Simulation summary

DFT-r2SCAN run on Al3Ti (space group I4/mmm), free-standing 1.07 nm thick (001) film, D022 structure, 5 atomic layers, both faces Al-terminated, 300 K, current along [110] (remark: not checked against measurements) finished: Sharvin conductance per width G_Sh/W at a Fermi-level offset of -0.2 eV = 5.39 G₀/nm, Sharvin conductance per width G_Sh/W at a Fermi-level offset of -0.1 eV = 5.51 G₀/nm, Sharvin conductance per width G_Sh/W at a Fermi-level offset of +0.1 eV = 4.89 G₀/nm, Sharvin conductance per width G_Sh/W at a Fermi-level offset of +0.2 eV = 4.76 G₀/nm
DFT-r2SCAN run on intermetallic NiAl (space group Pm-3m, #221), suspended (110)-oriented film, 0.61 nm in thickness,, thickness: 3 atomic layers, top-side adsorbate: ordered O at 8.6 atoms/nm², temperature: 300 K, transport direction: [001] (remark: not checked against measurements) finished: Sharvin conductance per width G_Sh/W at a Fermi-level offset of -0.2 eV = 6.68 G₀/nm, Sharvin conductance per width G_Sh/W at a Fermi-level offset of -0.1 eV = 6.76 G₀/nm, Sharvin conductance per width G_Sh/W at a Fermi-level offset of +0.1 eV = 5.46 G₀/nm, Sharvin conductance per width G_Sh/W at a Fermi-level offset of +0.2 eV = 4.61 G₀/nm
DFT-PBEsol run on Pt (space group Fm-3m, #225), suspended (111)-oriented film, 2.26 nm in thickness,, 10-layer slab at 300 K, current in the [1-21] direction (remark: not checked against measurements) finished: Sharvin conductance per width G_Sh/W at a Fermi-level offset of -0.2 eV = 52.3 G₀/nm, Sharvin conductance per width G_Sh/W at a Fermi-level offset of -0.1 eV = 54.7 G₀/nm, Sharvin conductance per width G_Sh/W at a Fermi-level offset of +0.1 eV = 44.6 G₀/nm, Sharvin conductance per width G_Sh/W at a Fermi-level offset of +0.2 eV = 37.4 G₀/nm
DFT-r2SCAN run on Ir (space group Fm-3m, #225), suspended (110)-oriented film, 3 nm in thickness,, 22-layer slab at 300 K, current in the [1-10] direction (remark: not checked against measurements) finished: ballistic conductance per unit width = 58.8 G₀/nm, ballistic conductance normalised to cross-sectional area = 1.52 ×10¹⁵ S/m², ballistic conductance per unit area relative to bulk = 0.758, σ/σ_bulk in the constant relaxation time approximation with τ = τ_bulk = 0.609
DFT-r2SCAN run on Rh (space group Fm-3m, #225), suspended (100)-oriented film, 0.19 nm in thickness,, 1 atom thick, at 300 K, current in the [011] direction (remark: not checked against measurements; magnetic here, unlike the bulk, perhaps spuriously) finished: Sharvin conductance per width G_Sh/W at a Fermi-level offset of -0.2 eV = 6.29 G₀/nm, Sharvin conductance per width G_Sh/W at a Fermi-level offset of -0.1 eV = 6.41 G₀/nm, Sharvin conductance per width G_Sh/W at a Fermi-level offset of +0.1 eV = 6.28 G₀/nm, Sharvin conductance per width G_Sh/W at a Fermi-level offset of +0.2 eV = 6.21 G₀/nm
RPBE on rescaled r2SCAN geometries run on CoSi2 (space group Fm-3m), free-standing 0.71 nm thick (100) film, 5 atomic layers, both faces Si-terminated, with 7.1 H atoms/nm² adsorbed in an ordered layer on the top face, 300 K, current along [001] (remark: not checked against measurements) finished: ballistic conductance per unit width = 6.80 G₀/nm, ballistic conductance normalised to cross-sectional area = 0.734 ×10¹⁵ S/m², ballistic conductance per unit area relative to bulk = 0.932, σ/σ_bulk in the constant relaxation time approximation with τ = τ_bulk = 0.745, ballistic conductance normalized to the clean-film value in the same crystallographic direction = 0.988
DFT-r2SCAN run on Au (space group Fm-3m), free-standing 0.24 nm thick (111) film, 1 atomic layer, 300 K, current along [1-21] (remark: not checked against measurements) finished: ballistic conductance per unit width = 2.83 G₀/nm, ballistic conductance normalised to cross-sectional area = 0.921 ×10¹⁵ S/m², ballistic conductance per unit area relative to bulk = 1.06, σ/σ_bulk in the constant relaxation time approximation with τ = τ_bulk = 1.28
RPBE on rescaled r2SCAN geometries run on Cu (space group Fm-3m, #225), suspended (110)-oriented film, 5.06 nm in thickness,, 40-layer slab at 300 K, current in the [001] direction (remark: not checked against measurements) finished: Sharvin conductance per width G_Sh/W at a Fermi-level offset of -0.2 eV = 60.9 G₀/nm, Sharvin conductance per width G_Sh/W at a Fermi-level offset of -0.1 eV = 61.6 G₀/nm, Sharvin conductance per width G_Sh/W at a Fermi-level offset of +0.1 eV = 62.1 G₀/nm, Sharvin conductance per width G_Sh/W at a Fermi-level offset of +0.2 eV = 61.7 G₀/nm